Simulation summary

harmonic transition-state theory on rev-vdW-DF2 run on elementary step Zn(C₂H₅)₂Cl* + * → Zn(C₂H₅)Cl* + C₂H₅* on W(110) (remark: this method missed its lab check on barriers; a bond is so stretched that an adsorbate may be little more than its pieces; the path may not begin at the reactant's pose; a reactant or product has no intact minimum; further bonds break past the saddle) finished: log10 of the forward rate coefficient in s⁻¹ at 200 °C = 12.0, log10 of the forward rate coefficient in s⁻¹ at 300 °C = 12.1, log10 of the forward rate coefficient in s⁻¹ at 400 °C = 12.1
HSE06//r2SCAN+rVV10 run on single niobium adatom on the clean (100) surface of silicon with a p(2×2) buckled-dimer reconstruction (remark: the same calculation in r2SCAN+rVV10 missed its lab check on barriers; assumes that the spin changes freely along the path) finished: E_a for hopping along the fast-diffusion direction = 1.562 eV
rev-vdW-DF2 run on bare (101̄0) surface of AlN, band of the symmetric N-C stretch of CH3 bonded to N (the lower in wavenumber of 2 such; one mode per cell) at the reacting site after the step Hf(NMe2)4 → Hf(NMe2)3* + NMe2*, cell covering 0.9 square nanometres (remark: not checked against measurements; the product may have lower forms) finished: absolute IR intensity A per cell (E-field perpendicular to the surface) = 2.4 km/mol
PW6B95-D3(BJ)//ωB97X-D3(BJ) run on intermediate of the gas-phase ligand exchange Sc(N(CH3)2)3 + BH3 → ScH(N(CH3)2)2 + BH2N(CH3)2, on the singlet surface, new bonds made with the old ones still present (remark: not checked against measurements) finished: enthalpy relative to the separated reactants at 298 K = -247.9 kJ/mol